## ordered Ga₀.₅Al₀.₅N [P3m1], on the lattice of InAlN2
r2SCAN results
electron effective mass: 0.19 m_0

## Sr₂TiRuO₆ [P4/mmm]
TPSS results
N(E) within ~0.2 eV of E_F: 0.379 states/eV per atom

## alpha-ditantalum carbide [P-3m1], -1.5% biaxial strain in the (0001) plane, other dimensions held
revPBE results
computed VBM–CBM gap: 0.00 eV
measured: unstrained Ta2C (P-3m1): band gap = 0 eV (a metal, no gap)

## Ru₂NiAl₃ [Pmmm]
PET-OMat-S (machine-learned potential) results
volume: 13.1 A^3/atom